r2SCAN+D3(BJ) predicts that TaWS2Te2 in Cm has a DOS within ~0.2 eV of EF of 0.565 states/eV per atom.
DFT (PBE) predicts that a 2D sheet of copper selenide CuSe in P4/nmm (1 layer) has a DOS within ~0.2 eV of EF of 0.634 states/eV per atom.
DFT (PBE) gives FeB-type HfSi (010) in Pnma (7.6 Å film) a DOS within ~0.2 eV of EF of 0.480 states/eV per atom.
vdW-DF-C09 gives hcp Ag (0001) in P63/mmc (7.1 Å film) (remark: doubtful) a DOS within ~0.2 eV of EF of 0.291 states/eV per atom.
DFT (PBE) gives the (001) surface of RuFe2 in Fmmm (18.7 Å film) a DOS within ~0.2 eV of EF of 1.190 states/eV per atom, a spin polarization near the Fermi level of 8.13 % and a largest atomic spin magnetic moment of 2.798 μ_B.
DFT (PBEsol) predicts that the (100) surface plane of Ag-In compound Ag2In5 in C2/m (10.0 Å film) (remark: doubtful: the cells may differ in a second way, such as a distortion that only some of them made, so their differences needn't come from the stated change) has a DOS within ~0.2 eV of EF of 0.432 states/eV per atom.
DFT-LDA gives MoSi2-type Au2Al (001) in I4/mmm (13.1 Å film) a DOS within ~0.2 eV of EF of 0.265 states/eV per atom.
DFT (PBE) predicts that SrHfZn2 in P4/mmm has a DOS within ~0.2 eV of EF of 0.612 states/eV per atom and a Fermi velocity averaged over the Fermi surface of 3.782 10⁵ m/s.
WC gives the (010) surface plane of gallium aluminum antimonide GaAlSb2 in Cm (5.5 Å film) a DOS within ~0.2 eV of EF of 0.265 states/eV per atom.
AM05 predicts that a (110) film of Ca (about 14 Å thick, with Sr for the outermost Ca) has a DOS within ~0.2 eV of EF of 1.430 states/eV per atom.
DFT (PBE) gives a (100) film of W4Mo (about 13 Å thick ({211} on the underlying cubic axes), with Ru for the outermost W) a DOS within ~0.2 eV of EF of 0.924 states/eV per atom.
DFT (PBE) predicts that CrMoCN (11-20) in P-6m2 (4.2 Å film) (remark: doubtful) has a DOS within ~0.2 eV of EF of 0.798 states/eV per atom.
r2SCAN meta-GGA predicts that the iron sulfide FeS in Pnma has a DOS within ~0.2 eV of EF of 0.633 states/eV per atom.
DFT (PBE) predicts that PbSi2Ge3 (010) in Imm2 (6.1 Å film) has a DOS within ~0.2 eV of EF of 0.269 states/eV per atom.
optB86b-vdW gives a 2D sheet of molybdenum rhenium sulfide Mo3ReS8 in Cm (1 layer) a DOS within ~0.2 eV of EF of 0.286 states/eV per atom.
r2SCAN meta-GGA predicts that rock-salt YSe has a DOS within ~0.2 eV of EF of 0.472 states/eV per atom and a Fermi velocity averaged over the Fermi surface of 8.912 10⁵ m/s.
r2SCAN meta-GGA predicts that the (11-20) surface plane of Ni-Ag-In compound NiAgIn in P3m1 (6.6 Å film) has a DOS within ~0.2 eV of EF of 0.562 states/eV per atom.
DFT (PBEsol) predicts that the (100) surface plane of W-Mo-Ni compound WMoNi4 in C2/m (3.8 Å film) has a DOS within ~0.2 eV of EF of 1.873 states/eV per atom.
r2SCAN meta-GGA predicts that the (110) surface of delta-TiH2 in Fm-3m (10.9 Å film) has a DOS within ~0.2 eV of EF of 0.504 states/eV per atom.
DFT (PBEsol) predicts that δ′-Ti2N in I41/amd has a DOS within ~0.2 eV of EF of 0.421 states/eV per atom.
DFT (PBE) predicts that the (0001) surface plane of tantalum germanide TaGe2 in P6222 (11.4 Å film) has a DOS within ~0.2 eV of EF of 0.624 states/eV per atom.
DFT (PBE) predicts that the (100) surface plane of chromium boride Cr3B4 in Immm (7.2 Å film) (remark: doubtful) has a DOS within ~0.2 eV of EF of 0.742 states/eV per atom.
DFT (PBE) predicts that the (110) surface plane of yttrium indium nitride YInN2 in P4/mmm (4.8 Å film) (remark: doubtful) has a DOS within ~0.2 eV of EF of 0.108 states/eV per atom.
DFT (PBE) predicts that the (100) surface plane of lanthanum cobalt silicide LaCoSi in P4/nmm (8.1 Å film) has a DOS within ~0.2 eV of EF of 0.592 states/eV per atom and a largest atomic spin magnetic moment of 0.000 μ_B.
RPBE gives the tantalum sulfide TaS2 in R-3m a DOS within ~0.2 eV of EF of 0.477 states/eV per atom and a Fermi velocity averaged over the Fermi surface of 5.402 10⁵ m/s.
DFT (PBEsol) gives the (100) surface plane of iron nickel boride FeNiB2 in Pmn21 (4.6 Å film) (remark: doubtful) a DOS within ~0.2 eV of EF of 0.472 states/eV per atom.
DFT (PBEsol) gives the (100) surface plane of manganese phosphide MnP in Pnma (10.3 Å film) a DOS within ~0.2 eV of EF of 0.812 states/eV per atom, a spin polarization near the Fermi level of -14.74 % and a largest atomic spin magnetic moment of 1.861 μ_B.
r2SCAN meta-GGA predicts that a (10-10)-cut slab of zirconium nitride ZrN (about 8 Å thick, with Hf for the outermost Zr) has a DOS within ~0.2 eV of EF of 0.355 states/eV per atom.
r2SCAN+rVV10 gives the (110) surface plane of Ta-W compound Ta2W in P4/mmm (9.2 Å film) (remark: doubtful) a DOS within ~0.2 eV of EF of 0.894 states/eV per atom.
rev-vdW-DF2 gives C54 TiGe2 (010) (10.7 Å film) a DOS within ~0.2 eV of EF of 0.534 states/eV per atom.
DFT (PBEsol) gives the (010) surface plane of hafnium molybdenum silicide HfMoSi in Pnma (6.9 Å film) a DOS within ~0.2 eV of EF of 0.580 states/eV per atom.
DFT (PBEsol) predicts that CaF2-type NiSi2 (111) (15.6 Å film) has a DOS within ~0.2 eV of EF of 0.327 states/eV per atom.